r2SCAN molecular dynamics run on reconstructed OH-terminated amorphous Al2O3 surface with 7.2 HF/nm² added, recoil ejection of AlF2 from the surface, kick along the outward normal to the group AlF2 as a whole, which has 1 Al-O and 2 Al-F bonds to the surface and whose Al lies 1.99 Å below the highest atom, 1.11 nm² cell at 0 K (remark: not checked against measurements; a learned potential made the glass) finished: estimated residual outward kinetic energy of AlF3 after escape, for a recoil energy of 13.73 eV = 4.75 eV